| formula | case | functional | remark | harmonic mean of the directional hole effective masses [m_0] |
|---|---|---|---|---|
| R-Nb2O5 | +2.4% strain along the [001] axis, no transverse cell relaxation | HSE | doubtful | 1.926 |